Computed values

MgAgSn (F-43m) / r2SCAN / formation energy -0.2 eV/atom